Simulation summary

MoReS3Te (P3m1, No. 156) was studied in r²SCAN+D3(BJ), where its volume equals 19.1 Å³/atom.